First-principles data

rev-vdW-DF2+U predicts that Lu2CrO6 (I-42m) has a hole mass (harmonic mean over directions) of 2.160 m_e.
HLE17 predicts that InGaAl4N6 (P3m1, No. 156) has a hole mass (harmonic mean over directions) of 0.869 m_e.
SOGGA11 predicts that Rb2InBr5 (P4/mmm, No. 123) (remark: doubtful) has a hole mass (harmonic mean over directions) of 2.482 m_e.
EV93 gives CdY2SiO6 (R-3) (remark: doubtful) a hole mass (harmonic mean over directions) of 2.319 m_e.
mBJ gives Cs2TeI3Cl3 (Fmm2, No. 42) a hole mass (harmonic mean over directions) of 1.457 m_e.
DFT (LDA) gives K2CdSnS4 (I-4, No. 82) a hole mass (harmonic mean over directions) of 0.683 m_e.
DFT-PBEsol gives KGeP (P3m1, No. 156) a hole mass (harmonic mean over directions) of 0.318 m_e, a shear modulus (Hill average) of 23.63 GPa, a Young's modulus (Hill average) of 58.92 GPa, an elastic constant C11 of 88.60 GPa and an elastic constant C12 of 20.84 GPa.
r2SCAN+D3(BJ) gives TaSe2H (R3m) a hole mass (harmonic mean over directions) of 0.931 m_e.
DFT (r2SCAN) gives NaAgPtCl6 (P312, No. 149) (remark: doubtful) a hole mass (harmonic mean over directions) of 2.279 m_e.
DFT (r2SCAN) gives LaScCS (R3m) a hole mass (harmonic mean over directions) of 0.483 m_e.
DFT (LDA) predicts that Tl2NaInF6 (I4/m, No. 87) has a hole mass (harmonic mean over directions) of 2.161 m_e.
vdW-DF-cx gives LiAuAl2S4 (I-4, No. 82) a hole mass (harmonic mean over directions) of 1.449 m_e.
r2SCAN+rVV10 predicts that LiTlZrF6 (P312) has a hole mass (harmonic mean over directions) of 1.502 m_e.
BLYP+D3(BJ) gives CsSr2O6I (R3, No. 146) a hole mass (harmonic mean over directions) of 3.155 m_e.
DFT (r2SCAN) gives MgNa2SnS4 (I-4, No. 82) a hole mass (harmonic mean over directions) of 0.816 m_e and a highest zone-centre vibration of the computed cell of 364.0 cm⁻¹.
TASK predicts that GaAl2BN4 (R3m, No. 160) has a hole mass (harmonic mean over directions) of 0.642 m_e.
DFT (LDA) predicts that Al3AsSb2 (Imm2, No. 44) has a hole mass (harmonic mean over directions) of 0.184 m_e.
DFT (r2SCAN) predicts that Lu2HfZrN2O4 (C2) has a hole mass (harmonic mean over directions) of 1.014 m_e.
DFT-PBEsol predicts that K2ScTlI6 (R3) has a hole mass (harmonic mean over directions) of 1.093 m_e, a shear modulus (Hill average) of 4.00 GPa, a Young's modulus (Hill average) of 10.89 GPa, an elastic constant C11 of 21.81 GPa and an elastic constant C12 of 14.18 GPa.
AK13 gives SrZn3S4 (P4/mmm) (remark: doubtful) a hole mass (harmonic mean over directions) of 1.056 m_e.
mTASK gives ScAlB2N4 (Pm) a hole mass (harmonic mean over directions) of 1.304 m_e.
SG4 predicts that ScBiAl2O6 (R3) has a hole mass (harmonic mean over directions) of 1.504 m_e and an energy of mixing from BiAlO3 and ScAlO3 in the R3c structure of 38.09 meV/atom.
PBEsol+U predicts that CdMgZnTe3 (Cc, No. 9) has a hole mass (harmonic mean over directions) of 0.247 m_e.
LAK predicts that Rb2PdCl4 (P4/mmm, No. 123) (remark: doubtful) has a hole mass (harmonic mean over directions) of 3.214 m_e.
DFT-PBEsol gives CaSiTeO6 (P-6c2, No. 188) (remark: doubtful) a hole mass (harmonic mean over directions) of 2.735 m_e.
rSCAN gives RbIrSe2 (P-3m1) a hole mass (harmonic mean over directions) of 0.929 m_e.
optB88-vdW predicts that MgSiO3 (C2/m, No. 12) has a hole mass (harmonic mean over directions) of 2.788 m_e.
DFT (r2SCAN) predicts that BaTa2O6 (P-31m, No. 162) has a hole mass (harmonic mean over directions) of 1.109 m_e, a shear modulus (Hill average) of 39.71 GPa, a Young's modulus (Hill average) of 104.9 GPa, an elastic constant C11 of 227.5 GPa and an elastic constant C12 of 121.7 GPa.
rVV10 predicts that CaPb2Br6 (C2/m, No. 12) has a hole mass (harmonic mean over directions) of 1.785 m_e, a shear modulus (Hill average) of 8.28 GPa, a Young's modulus (Hill average) of 21.95 GPa and a Poisson's ratio (Hill average) of 0.325.
r2SCAN+D3(BJ) predicts that CsRbK2S2 (P4mm, No. 99) has a hole mass (harmonic mean over directions) of 1.735 m_e.
DFT (LDA) gives Ba2Ga2TaNbO10 (P-1) a hole mass (harmonic mean over directions) of 2.402 m_e.
DFT-PBEsol gives Lu2NbBiO8 (C2) a hole mass (harmonic mean over directions) of 2.032 m_e, a shear modulus (Hill average) of 48.32 GPa, a Young's modulus (Hill average) of 130.6 GPa, a Poisson's ratio (Hill average) of 0.351 and a longitudinal speed of sound in a polycrystal of 4.867 km/s.